Simulation summary

DFT-LDA predicts that HfSnO4 (space group Pmn21, #31) (uniaxial strain ∥ [001]: +3%) has a strain energy E_s of 3.698 meV atom⁻¹ and a uniaxial tensile stress (negative in compression) of 3.457 GPa.
PET-OMAD-S+D3(BJ) (machine-learned potential) gives Sb4Se3 (space group R-3m, #166) ((0001) in-plane biaxial strain of +3%, no out-of-plane cell relaxation) a strain energy E_s of 14.58 meV atom⁻¹ and an average in-plane stress (tensile positive) of 2.910 GPa.
MEAM (force field) predicts that MnFe3 (space group R-3m) (+1.2% uniaxial strain along [0001]) has a strain energy E_s of 1.453 meV atom⁻¹ and a uniaxial tensile stress (negative in compression) of 3.229 GPa.
DFT (PBEsol) gives Rb2AgLaCl6 (space group Fm-3m, #225) ((110) in-plane biaxial strain of +1.5%, no out-of-plane cell relaxation) a strain energy E_s of 2.119 meV atom⁻¹ and an average in-plane stress (tensile positive) of 0.814 GPa.
r2SCAN meta-GGA predicts that RuIn3 (space group P42/mnm) (-2.4% uniaxial strain along [100]) has a strain energy E_s of 5.045 meV atom⁻¹ and a uniaxial tensile stress (negative in compression) of -2.939 GPa.
DFT (PBEsol) predicts that indium fluoride (space group R-3c, #167) (under biaxial strain of +0.75% in the (0001) plane) has a strain energy E_s of -0.265 meV atom⁻¹ and an average in-plane stress (tensile positive) of 0.117 GPa.
r2SCAN meta-GGA predicts that K3SeO4F (space group I4/mcm) (+2.25% shear strain between [100] and [001]) has a strain energy E_s of 0.684 meV atom⁻¹ and a shear stress of 0.579 GPa.
PET-OMat-S+D3(BJ) (machine-learned potential) predicts that CuHg2InS4 (space group Cm) (-1.2% biaxial strain in the (100) plane) has a strain energy E_s of 2.020 meV atom⁻¹ and an average in-plane stress (tensile positive) of -1.165 GPa.
DFT (PBEsol) predicts that ZnSnP14 (space group Pnma, #62) (uniaxial strain ∥ [010]: +1.5%) has a strain energy E_s of 1.975 meV atom⁻¹ and a uniaxial tensile stress (negative in compression) of 2.182 GPa.
r2SCAN meta-GGA gives cubic double perovskite Ba2UZnO6 (under biaxial strain of +3% in the (001) plane) a strain energy E_s of 11.32 meV atom⁻¹ and an average in-plane stress (tensile positive) of 3.792 GPa.
DFT (PBEsol) gives Ba2ZnBi2 (space group Ibam) (-2.4% uniaxial strain along [010]) a strain energy E_s of 4.755 meV atom⁻¹ and a uniaxial tensile stress (negative in compression) of -1.735 GPa.
r2SCAN meta-GGA gives MgAl2O4 (space group Cmcm) (+3.6% biaxial strain in the (001) plane, other dimensions held) a strain energy E_s of 33.23 meV atom⁻¹ and an average in-plane stress (tensile positive) of 16.38 GPa.